## Ru on free-standing 1L h-BN with an H-passivated single-ring hexavacancy, one H on each of its 6 edge atoms, saddle-point geometry for through-sheet diffusion
r²SCAN+rVV10 results
vertical distance from the sheet midplane: 0.05 Å
Q_B(Ru): 0.04 e
Hirshfeld spin moment of Ru: 0.00 Bohr magnetons
total magnetic moment: 0 Bohr magnetons
nearest-neighbor Ru–H distance: 1.56 Å
nearest-neighbor Ru–B distance: 1.94 Å

## SiN(C(CH₃)(NCH₃))(CH₃) on a (101̄5)-oriented Ru surface
r²SCAN+rVV10//rev-vdW-DF2 results
remark: the same calculation in rev-vdW-DF2 missed its lab check
ΔE_f [CH₄(g)/NH₃(g)/SiH₄(g)/H₂(g) reference]: 0.31 eV

## SrRu₂P₂ (I4/mmm), r2SCAN-optimized geometry
PBEsol + Boltzmann transport with a constant mean free path results
remark: the same calculation in r2SCAN missed its lab check
Hall carrier concentration n_H at 295 K (from the magnitude of the mean R_H): 4.21 ×10²² cm⁻³
Hall mobility at 295 K divided by the mean free path in nm: 0.725 cm2/V·s

## SiSiSi(a) → Si₂(a) + Si(a) on the Rh(211) facet
harmonic transition-state theory on optB88-vdW//rev-vdW-DF2 results
remark: the same calculation in rev-vdW-DF2 missed its lab check on barriers; an adsorbate's atoms are at most weakly bonded to each other; the barrier may be too low, as DFT didn't follow the whole path
log10 k_fwd (s⁻¹) at 200 °C: 8.3
log10 k_fwd (s⁻¹) at 300 °C: 9.1
log10 k_fwd (s⁻¹) at 400 °C: 9.7
log10 of the backward rate constant in site⁻¹ s⁻¹ at 300 °C and unit coverages: 6.6

## protonolysis reaction SiHCl₃(g) + N₂H₄(g) → SiCl₃NHNH₂(g) + H₂(g)
transition-state theory with Eckart tunneling on r²SCAN-D4//ωB97X-D3(BJ) results
remark: the same calculation in ωB97M-V missed its lab check on rates
log10 rate constant (cm3 molecule-1 s-1, 100 °C, high-P limit): -30.0
log10 rate constant (cm3 molecule-1 s-1, 200 °C, high-P limit): -26.8
log10 rate constant (cm3 molecule-1 s-1, 300 °C, high-P limit): -24.7
log10 rate constant (cm3 molecule-1 s-1, 400 °C, high-P limit): -23.1

## slab model of the monoclinic HfO₂ (1̄01) surface (P21/c, free-standing, 8 cation layers), per face and per 35 Å² cell: 1 O exchanged, each for 2 Cl
r²SCAN+rVV10 results
remark: not checked against measurements; the k-mesh can miss a band edge
electron affinity from the bulk CBM, averaged over both surfaces: 4.43 eV

## gaseous GaCl(OH)2⁻, doublet, anion of: chlorodihydroxogallium
ωB97X-D3(BJ) results
min. Hirshfeld spin pop. per OH ligand: 0.08
maximum spin population on an individual hydroxide ligand from Hirshfeld analysis: 0.09

## Σ5 (430)/(100)[001] asymmetric tilt grain boundary in CsCl-type IrAl
r²SCAN results
nearest-neighbor Al-Al distance (shortest): 2.60 Å
nearest-neighbor Al-Ir distance (shortest): 2.43 Å
nearest-neighbor Ir-Ir distance (shortest): 2.62 Å

## an isolated pair of neutral Mn and Ga atoms, lowest electronic state found, relative to the separate atoms
scalar-relativistic CCSD(T) results
remark: not checked against measurements
pair interaction energy at an interatomic distance of 0.6 Å: 663.6 eV
pair interaction energy at an interatomic distance of 0.7 Å: 390.6 eV
pair interaction energy at an interatomic distance of 0.8 Å: 242.7 eV
pair interaction energy at an interatomic distance of 0.9 Å: 152.3 eV
pair interaction energy at an interatomic distance of 1 Å: 95.96 eV
pair interaction energy at an interatomic distance of 1.1 Å: 61.60 eV

## face-centered cubic Au, Ru at a substitutional site
r²SCAN results
remark: the same calculation in PBEsol missed its lab check
isotropic elastic dipole (positive for lattice expansion): -2.2 eV

## slab model of the monoclinic Hf₀.₅Zr₀.₅O₂ (1̄11) surface (P21/c, free-standing, 3 cation layers), hafnium and zirconium occupying alternate planes, 4 H₂O added to each face of the 44 Å² cell
one-shot HSE06 on r²SCAN+rVV10 orbitals and geometries results
remark: not checked against measurements
E_rel w.r.t. monoclinic P21/c bulk and H₂O(g) at 0 K: -136.4 meV per cation

## peroxide O-O bond arising from self-trapping of holes (net charge +2) in amorphous In-Ga-Zn-O with [In]:[Ga]:[Zn] = 3:1:1, residing within a few Å of an O atom with states at the top of the valence band, original first shell: Zn at 1.87 Å, Ga at 1.92 Å, In at 2.03 Å
r²SCAN results
remark: a learned potential made the glass; not checked against measurements, and a related check on crystals missed; a single hole may be bound too weakly; one site in one model; the holes would rather be in the valence band
effective correlation energy U_eff: 0.17 eV

## anatase TiO2 with 1 Pb for Ti and 1 O vacancy in 16 formula units, lowest arrangement found, stress-free, space group Pm
DD-PBE0 on r²SCAN+rVV10 geometries results
remark: not checked against measurements
calculated energy band gap: 3.2 eV

## otherwise H-passivated Si(110) surface, reaction SiH3Cl(g) → SiH3* + Cl* (dissociative adsorption) at two bonded surface atoms (bare Si and bare Si), surface cell area 1.25 nm²
transition-state theory on rev-vdW-DF2//r²SCAN+rVV10 results
remark: r2SCAN+rVV10 missed its lab check on barriers
log rate (base 10, s⁻¹ per free site) with the gas at 1 Torr as the initial state, at 400 °C: 2.7
log rate (base 10, s⁻¹ per free site) with the gas at 1 Torr as the initial state, at 600 °C: 2.5
log rate (base 10, s⁻¹ per free site) with the gas at 1 Torr as the initial state, at 800 °C: 2.4
log rate (base 10, s⁻¹ per free site) with the gas at 1 Torr as the initial state, at 1000 °C: 2.4
lg(k/s⁻¹), adsorbed state → TS, at 400 °C: 10.6
lg(k/s⁻¹), adsorbed state → TS, at 600 °C: 10.9

## clean (110) facet of W, tricarbonyl(trimethylenemethane)ruthenium adsorbed on a full inhibitor layer of pyridine (bound by pyridine → C5H4N* + ½ H2; 4.7 per nm²), less one molecule per cell,, 1.48 nm² surface unit cell
transition-state theory on rev-vdW-DF2//r²SCAN+rVV10 results
remark: not checked against measurements; with estimated vibrations
Arrhenius parameter E_a of molecular desorption at 250 °C: 0.56 eV
common logarithm of k_des in s⁻¹ for the molecularly adsorbed species leaving intact at 150 °C: 10.9
common logarithm of k_des in s⁻¹ for the molecularly adsorbed species leaving intact at 250 °C: 12.2
common logarithm of k_des in s⁻¹ for the molecularly adsorbed species leaving intact at 350 °C: 13.0

## Hf4CuSi4 (C2/m), r2SCAN structure, axes b < c < a
HSE06 results
ρλ product (constant mean free path, from the direction-averaged conductivity): 21.7 ×10⁻¹⁶ Ω m²

## 3C-SiC (F4̄3m), As at an interstitial site
DD-RSH-CAM results
remark: a lower state may be missing; the guest may have taken a host atom's site; this method missed its lab check
maximum stable charge state: 5 e
lower end of the stable charge-state range: 0.00 e

## InGaZnO₄ (amorphous, low density, 5.24 g/cm³), O atom (bonded to 1 In, 1 Ga and 1 Zn; 3.90 Å from the defect) at interstitial H (charge +1; as a hydroxyl; nearest metals Ga at 2.4 Å, Zn at 2.5 Å, In at 2.9 Å, Zn at 2.9 Å and Zn at 3.0 Å)
r²SCAN results
remark: such values missed their lab check; a learned potential made the glass; includes a lasting rearrangement of the glass
C_Q(¹⁷O): 3.08 MHz
EFG asymmetry parameter η: 0.74

## Ti2AlC (P63/mmc), O trapped at a vacancy of Al, O next to 3 Ti
r²SCAN results
shortest O-Ti interatomic distance: 1.97 Å
O–vacancy distance (vacancy on the nearest ideal Al site): 1.17 Å

## adsorbate-free (111) surface of CoSi₂ with Si/Co/Si as its top three atomic layers, Cl atom (bonded to Si and Co of the surface; one of 2 alike) of reacted Cl2 (split into 2 × Cl (on Co and Si)), coverage 0.91 × 10¹⁴ cm⁻²
r²SCAN ΔSCF on r²SCAN+rVV10 geometries results
remark: its lab check passed, but had no case like this; other products may be lower
Cl 2p3/2 binding energy (referenced to the Fermi level, calibrated to one measured line): 198.73 eV

## the reaction CH3NH* → CH3* + NH* on N/Ti-terminated TiN(100)
optB88-vdW//rev-vdW-DF2 results
remark: the same calculation in rev-vdW-DF2 missed its lab check
reaction barrier measured from the adsorbed reactant: 2.39 eV

## supported Cu_6 cluster on bare m-ZrO₂(1̄11), unreacted on the surface
r²SCAN+rVV10 results
remark: this method missed its lab check
energy of the heaped or upright form less the flat-lying form: 0.52 eV

## pristine (001) facet of C54-type TiSi₂, C atom (in C2H6N; bonded to 3 H and N; one of 6 alike) of reacted Sn(NMe2)4 (split into C2H6NSn (on Si and Ti), 2 × C2H6N (on Ti) and C2H6N (on Si)), coverage 0.64 × 10¹⁴ cm⁻²
r²SCAN ΔSCF on r²SCAN+rVV10 geometries results
remark: its lab check passed, but had no case like this; the thin slab distorts; the surface is metastable, as it has a lower form; other products may be lower
C 1s binding energy (referenced to the Fermi level, calibrated to one measured line): 285.49 eV

## amorphous In-Ga-Zn oxide (In:Ga:Zn = 1:4:1), O atom (neighbours Ga at 1.83 Å (which has 4 O), Ga at 1.89 Å (5 O), Zn at 2.16 Å (4 O); 2.3 Å from the defect) at an O vacancy holding two H (charge 0; as two H on metals; the missing O was bonded to 3 Ga; nearest metals Ga at 1.8 Å, Ga at 2.0 Å, Ga at 2.4 Å, Ga at 2.8 Å and Zn at 3.2 Å)
LAK ΔSCF on r²SCAN geometries results
remark: not checked against measurements; a learned potential made the glass
XPS chemical shift ΔE_b of the O 1s level relative to its mean in the defect-free film: -0.43 eV

## an isolated pair of neutral Li and Ga atoms, lowest electronic state found, relative to the separate atoms
scalar-relativistic r²SCAN results
remark: not checked against measurements
pair interaction energy at an interatomic distance of 0.3 Å: 770.6 eV
pair interaction energy at an interatomic distance of 0.35 Å: 530.9 eV
pair interaction energy at an interatomic distance of 0.4 Å: 382.6 eV
pair interaction energy at an interatomic distance of 0.45 Å: 284.7 eV
pair interaction energy at an interatomic distance of 0.5 Å: 215.8 eV
pair interaction energy at an interatomic distance of 0.6 Å: 126.5 eV

## amorphous SiO2 with 4.1 OH per nm², reaction O-[C5H13O2Si]* + HfCl4 → O-HfCl3* + [C5H13O2Si]Cl at a full inhibitor layer of trimethoxy(propyl)silane (bound by Si(nPr)(OMe)3 + H* → SiC5H13O2* + CH4O; 2.8 per nm²), less one molecule per cell,, 1.45 nm² cell
r²SCAN+rVV10 results
remark: an unconfirmed saddle; one patch of a glass that a learned potential made; the slab has a lower form
reacting Si···Cl separation at the transition state: 2.33 Å
reacting Hf···O separation at the transition state: 2.33 Å
reacting Si···O separation at the transition state: 1.92 Å
reacting Hf···Cl separation at the transition state: 2.67 Å

## wurtzite GaN, 180° domain wall, (101̄0) wall plane, zigzag IDB*, +2% biaxial strain in the c-plane
HSE06 on r²SCAN+rVV10 geometries results
remark: not checked against measurements
wall energy: 276.6 mJ/m²
domain-wall motion barrier per unit wall area: 475.9 mJ/m²

## bare Co(0001), F atom (bonded to 3 Co of the surface; one of 3 alike) of reacted ClF3 (split into Cl (on Co) and 3 × F (on Co)), coverage 1.19 per nm²
PBEsol ΔSCF on r²SCAN+rVV10 geometries results
remark: its lab check passed, but had no case like this; other products may be lower
F 1s binding energy (referenced to the Fermi level, calibrated to one measured line): 683.84 eV

## hydroxylated α-Al2O3(0001), with 15.3 bridging OH per nm², F atom (bonded to 2 Al of the surface) of reacted SnF4 (split into F3HOSn (with OH from the slab, on O) and F (on Al)), coverage 0.73 per nm²
r²SCAN on r²SCAN+rVV10 geometries results
remark: other products may be lower
Bader charge on F in the ground state: -0.89 e
Bader charge on F in the core-hole state, including the charge of the hole: -0.07 e
increase in the adsorbate's Bader electron population with the core hole (an overestimate of the charge transfer): 0.16

## GeSe₂ (amorphous), reaction Se-Se + HF → Se-F + H-Se of one molecule with one Se-Se bond, at one 2.31 Å bond picked as typical, with the attacked Se bonded to 1 Se and 1 Ge, and the leaving Se to 1 Se and 1 Ge at an angle of 100° to the bond, with the molecule beside it, before it reacts
r²SCAN+rVV10 results
remark: a learned potential made the glass
Bader effective charge of the Se being attacked: -0.17 e
QTAIM charge of the leaving Se atom: -0.20 e
Bader charge q of the F from the incoming molecule: -0.79 e
QTAIM charge of the transferred H atom: 0.72 e

## gas-phase dissociation TaF5(NHMe2)⁻ → TaF4(NHMe2) + F⁻
ωB97M-V//ωB97X-D3(BJ) results
remark: not checked against measurements
D(0 K): 3.43 eV

## amorphous Ir80Al20, melt-quenched
r²SCAN on PBEsol geometries results
remark: a learned potential made the glass
approximate Ir contribution to the projected density of states at the Fermi level: 100 %
approximate Al contribution to the projected density of states at the Fermi level: 0.0 %